Calculated properties

Q: What does RPBE on rescaled r²SCAN geometries give for an extra Cl atom in amorphous W4N (in one cell, at the highest saddle of the easiest endless path, with nearby atoms W 2.33, W 2.39, W 2.47, W 2.52, N 2.60, W 2.71, W 2.97 Å away, without zero-point energy) (remark: not checked against measurements; a most stable site has a host atom moved to another place, and a lower one may have been missed; an unconverged hop may be higher; for H in metallic glasses such barriers are mostly above the measured ones; a learned potential made the glass)?
A: The activation energy of diffusion is 2.99 eV.